Computed values

| Formula | System | Functional | Remark | Result |
|---|---|---|---|---|
| the aqueous oxidation of the Si-H bond of Si(OSiH3)(SiH3)2-H (a cluster model of silicon's native oxide) by H2O2 with NH3 | 3 further explicit waters, etchant at 1 mol/L, its parts already together, multistep oxidation | ωB97M-V/C-PCM//B3LYP-D4 | this method missed its lab check; probably too high, as this functional overestimates saddles with a long O-O bond | effective activation Gibbs energy at 25 °C (maximum rise above the lowest preceding minimum, reactants included) 83.8 kJ mol⁻¹; log10 of the per-bond transition state theory rate in s⁻¹ at 25 °C with 1 M preformed etchant complex -1.9 |
| splitting of the silicon model compound SiH(SiH3)2-SiH3 at the Si-Si bond by the OH⁻ anion in water | extra explicit waters: 6, etchant: 1 M, mechanism: associative | ωB97M-V/SMD//B3LYP-D4 | this method missed its lab check | effective activation Gibbs energy at 25 °C (maximum rise above the lowest preceding minimum, reactants included) 59.4 kJ mol⁻¹; per-bond log10 TST rate (rate in s⁻¹) for 1 M etchant at T = 25 °C 2.4; base-10 logarithm of the second-order rate constant per bond in L/(mol·s) from the Eyring equation at 25 °C and infinite dilution 2.4 |
| aqueous Si-C bond scission in Si(OSiH3)2(OH)-CH3 (low-k OSG cluster model) by 2 HF | associative alternative to the most favorable pathway found, 1 M etchant as a preformed complex, 3 added explicit waters | r2SCAN-D4/SMD//B3LYP-D4 | this method missed its lab check | effective activation Gibbs energy at 25 °C (maximum rise above the lowest preceding minimum, reactants included) 161.6 kJ mol⁻¹ |
| oxidation by aqueous H2O2 plus HCl of the Si-Si back bond of Si(OH)F-Si on an edge of an H-capped Si10 cluster ((100) model) | multi-step oxidation pathway, 3 extra explicit waters, 1 mol L⁻¹ pre-associated etchant | r2SCAN-D4/SMD//B3LYP-D4 | this method missed its lab check | effective activation Gibbs energy at 25 °C (maximum rise above the lowest preceding minimum, reactants included) 48.8 kJ mol⁻¹; log10 of the per-bond transition state theory rate in s⁻¹ at 25 °C with 1 M preformed etchant complex 4.3 |
| SiH2(OH)-GeH3 + NH4⁺/F⁻ (aqueous Si–Ge cleavage, SiGe cluster model) | 3 more waters included explicitly, 1 mol dm⁻³ etchant with its components already associated, proceeds associatively | ωB97M-V/C-PCM//B3LYP-D4 | this method missed its lab check; ωB97M-V's barriers for Ge and SiGe are far above those from measured etch rates | effective activation Gibbs energy at 25 °C (maximum rise above the lowest preceding minimum, reactants included) 39.7 kJ mol⁻¹; log10 of the per-bond transition state theory rate in s⁻¹ at 25 °C with 1 M preformed etchant complex 5.8 |
| Si-O bond breaking by H3PO4(aq) in SiO2 modeled as a Si(OSiH3)2(OCH3)-OSiH3 cluster | extra explicit waters: 3, etchant: 1 M, mechanism: associative | r2SCAN-D4/SMD//B3LYP-D4 | this method missed its lab check; a lower path may exist | effective activation Gibbs energy at 25 °C (maximum rise above the lowest preceding minimum, reactants included) 73.0 kJ mol⁻¹; per-bond log10 TST rate (rate in s⁻¹) for 1 M etchant at T = 25 °C 0.0 |
| the aqueous cleavage of the Si-O bond of Si(CH2CH2CF3)(OH)2-OSiH3 (a cluster model of a low-k film or a silane's monolayer) by water (helped by H3PO4) | 3 further explicit waters, etchant at 1 mol/L, an alternative to the lowest path found, associative path | ωB97M-V/SMD//B3LYP-D4 | this method missed its lab check | effective activation Gibbs energy at 25 °C (maximum rise above the lowest preceding minimum, reactants included) 103.7 kJ mol⁻¹ |
| aqueous oxidation of the Ge-Ge bond of GeH3-GeH3 (a cluster model of germanium) by ClO⁻ | 3 additional explicit water molecules, 1 M etchant, single-step oxidation | ωB97M-V/C-PCM//B3LYP-D4 | this method missed its lab check; only the oxidant's O transfer was searched, and its Cl transfer may be much faster; ωB97M-V's barriers for Ge and SiGe are far above those from measured etch rates | effective activation Gibbs energy at 25 °C (maximum rise above the lowest preceding minimum, reactants included) 122.3 kJ mol⁻¹; per-bond log10 TST rate (rate in s⁻¹) for 1 M etchant at T = 25 °C -8.6 |
| scission of the Si-N bond of Si(NH2)(OH)2-NH2 (a Si3N4 model cluster) by H2F3⁻ in aqueous solution | 3 additional explicit waters, etchant concentration 1 mol/L, associative mechanism, alternative to the lowest-energy path located | r2SCAN-D4/SMD//B3LYP-D4 | this method missed its lab check; ωB97M-V's Si-N barriers are far below those from measured etch rates | effective activation Gibbs energy at 25 °C (maximum rise above the lowest preceding minimum, reactants included) 36.4 kJ mol⁻¹ |
| the aqueous cleavage of the Ge-Ge bond of GeH(GeH3)(OH)-GeH3 (a cluster model of germanium) by F⁻ with NH4⁺ | 3 further explicit waters, etchant at 1 mol/L, its parts already together, direct path with no adduct | ωB97M-V/SMD//B3LYP-D4 | this method missed its lab check; ωB97M-V's barriers for Ge and SiGe are far above those from measured etch rates | effective activation Gibbs energy at 25 °C (maximum rise above the lowest preceding minimum, reactants included) 123.9 kJ mol⁻¹; log10 of the per-bond transition state theory rate in s⁻¹ at 25 °C with 1 M preformed etchant complex -8.9 |
| aqueous oxidation of the Si-Si bond of Si(OH)3-SiH2CH3 (a cluster model of carbon-doped silicon) by H2O2 | stepwise oxidative pathway, 1 M etchant, 3 added explicit waters | r2SCAN-D4/SMD//B3LYP-D4 | this method missed its lab check | effective activation Gibbs energy at 25 °C (maximum rise above the lowest preceding minimum, reactants included) 66.6 kJ mol⁻¹; per-bond log10 TST rate (rate in s⁻¹) for 1 M etchant at T = 25 °C 1.1 |
| Si–O cleavage of Si(CH3)(OH)2–OSi(OH)3 by the HO2⁻ anion in water, with the O–O bond of the anion intact, as a cluster model of low-k organosilicate | extra explicit waters: 3, etchant: 1 M, mechanism: associative | ωB97M-V/C-PCM//B3LYP-D4 | this method missed its lab check | effective activation Gibbs energy at 25 °C (maximum rise above the lowest preceding minimum, reactants included) 73.1 kJ mol⁻¹; per-bond log10 TST rate (rate in s⁻¹) for 1 M etchant at T = 25 °C 0.0 |
| splitting of the silicon model compound SiH2(SiH3)-SiH3 at the Si-Si bond by the HF2⁻ anion in water | extra explicit waters: 2, etchant: 1 M, mechanism: associative | LC-ωPBE-D3(BJ)/SMD//B3LYP-D4 | this method missed its lab check | effective activation Gibbs energy at 25 °C (maximum rise above the lowest preceding minimum, reactants included) 115.4 kJ mol⁻¹; per-bond log10 TST rate (rate in s⁻¹) for 1 M etchant at T = 25 °C -7.4 |
| Si-C scission of SiF3-CH2Cl by undissociated HF in water, modelling a low-k film before or after plasma exposure | extra explicit waters: 3, etchant: 1 M, mechanism: associative | ωB97M-V/SMD//B3LYP-D4 | this method missed its lab check | effective activation Gibbs energy at 25 °C (maximum rise above the lowest preceding minimum, reactants included) 124.6 kJ mol⁻¹; per-bond log10 TST rate (rate in s⁻¹) for 1 M etchant at T = 25 °C -9.0; base-10 logarithm of the second-order rate constant per bond in L/(mol·s) from the Eyring equation at 25 °C and infinite dilution -9.0 |
| the aqueous cleavage of the Si-C bond of SiF3-CH2SiH3 (a cluster model of SiC or SiCO) by F⁻ with NH4⁺ | 3 further explicit waters, etchant at 1 mol/L, its parts already together, an alternative to the lowest path found, associative path | ωB97M-V/SMD//B3LYP-D4 | this method missed its lab check; rough, as a constrained structure stands in for a saddle | effective activation Gibbs energy at 25 °C (maximum rise above the lowest preceding minimum, reactants included) 137.8 kJ mol⁻¹ |
| Si-O bond breaking by H3PO4(aq) in SiO2 modeled as a Si(OH)3-OSi(OH)3 cluster | extra explicit waters: 4, etchant: 1 M, mechanism: associative | ωB97M-V/C-PCM//B3LYP-D4 | this method missed its lab check | effective activation Gibbs energy at 25 °C (maximum rise above the lowest preceding minimum, reactants included) 76.2 kJ mol⁻¹; per-bond log10 TST rate (rate in s⁻¹) for 1 M etchant at T = 25 °C -0.6 |
| aqueous cleavage of the Si-Si bond of SiH(OSiH3)(SiH3)-SiH3 (a cluster model of silicon's native oxide) by acid hydrolysis with H3O⁺ | 3 additional explicit waters, etchant concentration 1 mol/L, associative mechanism, alternative to the lowest-energy path located | ωB97M-V/C-PCM//B3LYP-D4 | this method missed its lab check; probably too high, as the hydronium must stay beside the bond | effective activation Gibbs energy at 25 °C (maximum rise above the lowest preceding minimum, reactants included) 211.5 kJ mol⁻¹ |
| low-k OSG Si-O scission by HF with H3PO4 (aqueous, cluster model Si(OSiH3)(CH3)2-OSiH3) | 3 more waters included explicitly, 1 mol dm⁻³ etchant with its components already associated, proceeds associatively | ωB97M-V/C-PCM//B3LYP-D4 | this method missed its lab check | effective activation Gibbs energy at 25 °C (maximum rise above the lowest preceding minimum, reactants included) 93.8 kJ mol⁻¹; log10 of the per-bond transition state theory rate in s⁻¹ at 25 °C with 1 M preformed etchant complex -3.6 |
| aqueous Ge–N bond cleavage by HF and H3O⁺ in the GeF3-NHGe(OH)3 cluster model of an oxidized germanium nitride surface | associative alternative to the most favorable pathway found, 1 M etchant as a preformed complex, 3 added explicit waters | r2SCAN-D4/SMD//B3LYP-D4 | this method missed its lab check; rough, as a constrained structure stands in for a saddle | effective activation Gibbs energy at 25 °C (maximum rise above the lowest preceding minimum, reactants included) 47.2 kJ mol⁻¹ |
| splitting of the Si–Si linkage of SiF3-SiF3 (a cluster representing silicon) by HF dissolved in water | extra explicit waters: 3, etchant: 1 M, mechanism: associative | PBE0-D3(BJ)/SMD//B3LYP-D4 | this method missed its lab check; rough, as its top isn't a saddle | effective activation Gibbs energy at 25 °C (maximum rise above the lowest preceding minimum, reactants included) 74.0 kJ mol⁻¹; per-bond log10 TST rate (rate in s⁻¹) for 1 M etchant at T = 25 °C -0.2 |
| Si-C bond breaking by aqueous F⁻ etchant on SiC or SiCO (both represented by the SiF3-CH2CH2SiH3 cluster) | 3 additional explicit waters, etchant concentration 1 mol/L, associative mechanism, alternative to the lowest-energy path located | r2SCAN-D4/SMD//B3LYP-D4 | this method missed its lab check | effective activation Gibbs energy at 25 °C (maximum rise above the lowest preceding minimum, reactants included) 118.7 kJ mol⁻¹ |
| the aqueous cleavage of the Si-O bond of Si((CH2)3NH2)(OH)2-OSiH3 (a cluster model of a low-k film or a silane's monolayer) by water (helped by H3PO4) | 3 further explicit waters, etchant at 1 mol/L, associative path | r2SCAN-D4/SMD//B3LYP-D4 | this method missed its lab check | effective activation Gibbs energy at 25 °C (maximum rise above the lowest preceding minimum, reactants included) 64.0 kJ mol⁻¹; per-bond log10 TST rate (rate in s⁻¹) for 1 M etchant at T = 25 °C 1.6 |
| Si(NHSiH3)F2-NHSiH3 + HO2⁻ (O-O intact) in aqueous solution, Si-N bond cleavage (silicon nitride cluster model) | extra explicit waters: 3, etchant: 1 M, mechanism: associative | r2SCAN-D4/SMD//B3LYP-D4 | this method missed its lab check; ωB97M-V's Si-N barriers are far below those from measured etch rates | effective activation Gibbs energy at 25 °C (maximum rise above the lowest preceding minimum, reactants included) 44.2 kJ mol⁻¹; per-bond log10 TST rate (rate in s⁻¹) for 1 M etchant at T = 25 °C 5.0 |
| aqueous Ti(OH)F2-OTi(OH)3 + F⁻ reaction (Ti–O cleavage, TiO2 cluster model) | 3 additional explicit H₂O, etchant at 1 mol L⁻¹, path starting with binding of the new group at the metal center | r2SCAN-D4/SMD//B3LYP-D4 | this method missed its lab check; the metal has fewer neighbors than in many solids, so may react far more easily than its film; the metal may hold too few waters; ωB97M-V's barriers on metals are below measured ones; forms with a further bridge, which can be much lower, were left out | effective activation Gibbs energy at 25 °C (maximum rise above the lowest preceding minimum, reactants included) 32.1 kJ mol⁻¹; per-bond log10 TST rate (rate in s⁻¹) for 1 M etchant at T = 25 °C 7.2 |
| the aqueous cleavage of the Sn-O bond of Sn(OH)3-OZn(OH)(H2O)2 (a cluster model of an oxide of In, Ga, Zn or Sn, such as IGZO or ITO) by H2O2 (keeping its O-O bond) | 3 further explicit waters, etchant at 1 mol/L, a path on which the metal first binds the new group | ωB97M-V/C-PCM//B3LYP-D4 | this method missed its lab check; the metal has fewer neighbors than in many solids, so may react far more easily than its film; the metal may hold too few waters; ωB97M-V's barriers on metals are below measured ones; forms with a further bridge, which can be much lower, were left out | effective activation Gibbs energy at 25 °C (maximum rise above the lowest preceding minimum, reactants included) 48.6 kJ mol⁻¹; per-bond log10 TST rate (rate in s⁻¹) for 1 M etchant at T = 25 °C 4.3 |
| aqueous cleavage of the Si-O bond of Si(C(CH3)3)(CH3)2-OSiH3 (a cluster model of a silylated oxide or low-k film) by water | direct reaction in pure water with 3 more waters included explicitly, no intermediate adduct | r2SCAN-D4/SMD//B3LYP-D4 | this method missed its lab check | effective activation Gibbs energy at 25 °C (maximum rise above the lowest preceding minimum, reactants included) 151.2 kJ mol⁻¹; log10(k_Eyring/s⁻¹) per bond at 25 °C in pure water -13.7 |
| Sn–O bond cleavage in Sn(OH)-OSnOH (a cluster model of SnO) by H2O2 in aqueous solution with the reagent's O–O bond left intact | 3 further explicit waters, etchant at 1 mol/L, a second alternative to the lowest path found, a path on which the metal first binds the new group | ωB97M-V/C-PCM//B3LYP-D4 | this method missed its lab check; the metal has fewer neighbors than in many solids, so may react far more easily than its film; the metal may hold too few waters; ωB97M-V's barriers on metals are below measured ones; forms with a further bridge, which can be much lower, were left out | effective activation Gibbs energy at 25 °C (maximum rise above the lowest preceding minimum, reactants included) 42.2 kJ mol⁻¹ |
| Si-O bond breaking by H2O in the water-solvated Si(OH)F2-OSiH3 cluster model of SiO2 | cluster-continuum, 1 added explicit waters, pure H2O, addition–elimination via an adduct | ωB97M-V/SMD//B3LYP-D4 | this method missed its lab check | effective activation Gibbs energy at 25 °C (maximum rise above the lowest preceding minimum, reactants included) 63.6 kJ mol⁻¹; log10(k_Eyring/s⁻¹) per bond at 25 °C in pure water 1.7 |
| Si–N scission reaction between F⁻ and a water-solvated silicon nitride cluster (Si(NH2)3-NH2) | extra explicit waters: 4, etchant: 1 M, mechanism: associative | ωB97M-V/C-PCM//B3LYP-D4 | this method missed its lab check; ωB97M-V's Si-N barriers are far below those from measured etch rates | effective activation Gibbs energy at 25 °C (maximum rise above the lowest preceding minimum, reactants included) 61.3 kJ mol⁻¹; per-bond log10 TST rate (rate in s⁻¹) for 1 M etchant at T = 25 °C 2.1 |
| the aqueous oxidation of the Si-Ge bond of Si(OH)3-GeH3 (a cluster model of SiGe) by H2O2 with F⁻ | 3 further explicit waters, etchant at 1 mol/L, its parts already together, multistep oxidation | r2SCAN-D4/SMD//B3LYP-D4 | this method missed its lab check; ωB97M-V's barriers for Ge and SiGe are far above those from measured etch rates | effective activation Gibbs energy at 25 °C (maximum rise above the lowest preceding minimum, reactants included) 33.1 kJ mol⁻¹; log10 of the per-bond transition state theory rate in s⁻¹ at 25 °C with 1 M preformed etchant complex 7.0 |
| aqueous cleavage of the In-O bond of In(OH)2(H2O)-OSn(OH)3 (a cluster model of an oxide of In, Ga, Zn or Sn, such as IGZO or ITO) by water | hydrolysis in pure water, 3 additional explicit water molecules | PBE0-D3(BJ)/SMD//B3LYP-D4 | this method missed its lab check; the metal has fewer neighbors than in many solids, so may react far more easily than its film; the metal may hold too few waters; ωB97M-V's barriers on metals are below measured ones; forms with a further bridge, which can be much lower, were left out | effective activation Gibbs energy at 25 °C (maximum rise above the lowest preceding minimum, reactants included) 42.5 kJ mol⁻¹; log10(k_Eyring/s⁻¹) per bond at 25 °C in pure water 5.4 |
| Ge–N bond scission in GeF3-NHGe(OH)3 (oxidized Ge nitride surface cluster) by aqueous H2O2 with retention of the O–O bond | extra explicit waters: 3, etchant: 1 M, mechanism: associative | LC-ωPBE-D3(BJ)/SMD//B3LYP-D4 | this method missed its lab check; rough, as its top isn't a saddle | Gibbs free energy barrier at 25 °C (largest rise from the reactants or any preceding minimum, including off-path minima) 55.0 kJ mol⁻¹; per-bond log10 TST rate (rate in s⁻¹) for 1 M etchant at T = 25 °C 3.2 |